Simulation summary

According to r2SCAN+rVV10//rev-vdW-DF2, the surface reaction CH3CH2I_ads → CH2CH2I_ads + H_ads on Ru(0001) with 5.9 × 10¹⁴ cm⁻² of preadsorbed Cl (surface cell area 1.02 nm²) (remark: the same calculation in rev-vdW-DF2 missed its lab check on clean surfaces' barriers; the barrier may be too high, as the path starts above the reactants' lowest state; the clean surface's value is doubtful) has a change in transition-state energy from the clean surface, with both energies relative to the gas of 1.30 eV.